Computed values

Compound  System  Functional  ECN of Zr  Mean interatomic distance from Zr to its bonded neighbors [Å]  ECN of O  Mean interatomic distance from O to its bonded neighbors [Å]  ECN of N  Mean interatomic distance from N to its bonded neighbors [Å]
antipolar Pbca phase of ZrO2 with 3.12% of anion sites occupied by N and 1.56% of O sites left vacant for charge compensation  coherent with the polar phase's (001) plane at 0% biaxial strain, in its own energetically preferred orientation, Zr32O61N2 simulation cell  r²SCAN+rVV10  6.7  2.152  3.4  2.151  3.8  2.135